Calculated properties

In4Ga3As7 (indium gallium arsenide) (P1), neutral indium vacancy (site 4 of 4), 28-atom cell, from the pure elements; DFT-PBEsol; formation energy 3.0 eV
Ni5Ge (nickel germanide) (Cmme), (110) slab, 4.0 Å film; HSEsol; calculated band gap 0.0 eV
TiPd2Au4 (C2/m); DFT-PBEsol; elastic Debye temperature 255.4 K
WC-type hafnium monosulfide, (11-20) slab, 11.7 Å film; DFT-HSE06; calculated band gap 0.0 eV
Zn3SnSi2O9 (C2); WC; calculated band gap 1.7 eV
intermetallic Sr2InSn (P21/m), (100) slab, 6.2 Å film; DFT-r2SCAN; surface energy 0.7 J/m2
intermetallic Au2Bi3 (P63/mmc), (0001) slab, 6.7 Å film; DFT-PBEsol; surface energy 0.5 J/m2
L12 Pt3In (Pm-3m), Bi substituting for Pt, 4.17% Bi; DFT-HSE06; density of states within about 0.4 eV of the Fermi level 0.377 states/eV per atom